Computed values

triclinic K2Zn(NH2)4 (potassium ammonozincate) in No. 2 was studied in r2SCAN, where its C24 equals 3.4 GPa, its C25 equals -0.1 GPa, its C26 equals -0.1 GPa, its C34 equals -1.4 GPa, its C35 equals 3.9 GPa and its C36 equals -2.8 GPa.
cubic Ba4SrSb3O12 in No. 229 was studied in r2SCAN, where its closest Sb–O contact distance equals 1.93 Å, its closest Sr–O contact distance equals 2.32 Å and its closest Ba–O contact distance equals 3.00 Å.
Within r2SCAN, ScMg2Ir in Cmcm is found to have a bulk modulus K of 86 GPa.
Within r2SCAN, hexagonal Zr-Ru-In compound Zr6RuIn2 in No. 189 is found to have a plasma frequency of 3.18 eV, an rms electron group velocity at E_F of 2.77 ×10⁵ m/s, a ρ_0λ product of 15.3 ×10⁻¹⁶ Ω m², a minimum plasma energy ħω_p of 2.08 eV, a highest plasma frequency ω_p in any direction of 4.66 eV and a ρ_0λ along the best axis of 8.46 ×10⁻¹⁶ Ω m².
Within r²SCAN+rVV10, KBrCl in C2/m is found to have a C46 of 1.8 GPa.
Within r2SCAN, TiMnPd6 in P4/mmm is found to have a bulk modulus K of 175 GPa.
Within r2SCAN, trigonal Y3P2Se in No. 164 is found to have a formation energy of -2.01 eV atom⁻¹.
tetragonal La-Co-Cu-Ga compound LaCoCuGa2 in No. 129 was studied in r2SCAN, where its D(E_F) equals 0.47 per eV per atom.
Within r²SCAN with spin–orbit coupling, Na2PbPa2O7 in Imm2 is found to have a magnitude of the valence-band spin splitting of 210 meV, a valence-band spin-splitting coefficient α of 0.96 eV Å, a SOC-induced conduction-band spin splitting of 69 meV and a conduction-band spin-splitting constant α of 0.34 eV Å.
trigonal magnesium zinc oxide (MgZn2O3) in No. 164 was studied in r2SCAN, where its shear modulus G equals 86.2 GPa, its elastic modulus (E) equals 224 GPa, its ν equals 0.30, its density ρ equals 5.87 g/cm³, its bulk modulus B equals 184 GPa and its universal anisotropy index A^U equals 0.58.
Within r2SCAN, CeZnGeO in P4/nmm is found to have a plasma frequency of 1.19 eV, an rms electron group velocity at E_F of 1.64 ×10⁵ m/s, a ρ_0λ product of 101 ×10⁻¹⁶ Ω m², a minimum plasma energy ħω_p of 0.38 eV, a highest plasma frequency ω_p in any direction of 1.44 eV and a ρ_0λ along the best axis of 72.6 ×10⁻¹⁶ Ω m².
rhombohedral indium tin bromide (InSnBr3) in No. 148 was studied in r²SCAN+rVV10 shifted to the HSE06 gap, where its refractive index n (λ → ∞) equals 2.29, its ion-clamped dielectric constant equals 5.25, its optical constant n at 589 nm equals 2.46, its static electronic birefringence equals 0.048, its birefringence at 589 nm equals 0.105 and its V_d equals 9.0.
Within r2SCAN, monoclinic Y6PS5 in No. 12 is found to have an abs. cross section per particle volume (small sphere in water, 400–700 nm) of 51 μm²/μm³ and an abs. cross section per particle volume (small sphere in water, 700–1350 nm) of 3.5 μm²/μm³.
monoclinic C16H8F4N2 in No. 15 was studied in r2SCAN, where its r²SCAN energy gap without spin-orbit interaction equals 3.23 eV.
orthorhombic Ni-Pt-Al compound NiPt6Al2 in No. 69 was studied in r2SCAN, where its bulk modulus K equals 233 GPa.
orthorhombic Y-Rh-Pd compound Y4RhPd3 in No. 25 was studied in r2SCAN, where its formation energy equals -0.90 eV atom⁻¹.